- Hg3SeS2 (Cc): r2SCAN calculated band gap 0.00 eV
- AlCdInSe4 (I-4): r2SCANh calculated band gap 2.48 eV
- OPYZn (R-3m): HSE06 calculated band gap 2.02 eV
- BaO9Te4 (C2/c), start: r²SCAN: GW (G0W0 from r2SCAN) calculated band gap 4.96 eV
- La7Se8 (Fm-3m): r2SCAN+rVV10 calculated band gap 0.00 eV
- Hf(SeO4)2 (Pnma): HSE06 calculated band gap 5.22 eV
- CdCu2O4 (I41/a): HSE06 calculated band gap 1.75 eV
- ordered SnTe0.8S0.2 (R3m): HSE06 (remark: without spin-orbit coupling) calculated band gap 0.17 eV
- HfN2Ti2 (Immm): r2SCAN calculated band gap 0.00 eV
- double perovskite CrFeLa2O6 (P21/c): r2SCAN+U calculated band gap 2.37 eV
- LaTe2Tl (R-3m): G0W0 with spin-orbit coupling calculated band gap 1.43 eV
- 4H-silicon carbide: HSE06 calculated band gap 3.14 eV; vs experimental value: band gap = 3.26 eV (4H, indirect)
- ZnHPO4·H2O (P1): HSE06 calculated band gap 6.28 eV
- defect chalcopyrite zinc thiogallate: HSE06 calculated band gap 3.55 eV
- Pb3CdSe4 (Pm-3m): HSE06 calculated band gap 0.00 eV
- BaLa2S5Zn (I4/mcm): HSE06 calculated band gap 2.30 eV